Computed values

At the SOGGA level, NiTl2OsO6 in Fm-3m (remark: not the ground state; doubtful: the moment doesn't fit the electron count, so bands are partly filled on this k-mesh) shows a max. atomic spin moment ms of 1.590 Bohr magnetons.

At the DFT (r2SCAN) level, a neutral argon interstitial (Ar_i) in tetragonal Sr2IrCoSi2 in P-4m2, tetragonal (cell size N_atoms = 24) shows an electronic density of states near the Fermi level (within about 0.4 eV) of 0.468 states/eV per atom.

According to rVV10, an isolated sheet of monoclinic RhTeCl in C2/m, monoclinic (N = 2 layers) has an E_vac − E_VBM of 5.4 eV.

According to DFT (PBEsol), the neutral sulfur vacancy (V_S) (site 7 of 8) in monoclinic Cd4Hg3ZnS8 in Pm, monoclinic (32-atom simulation cell, with respect to the elemental phases) has a formation energy of 2.7 eV.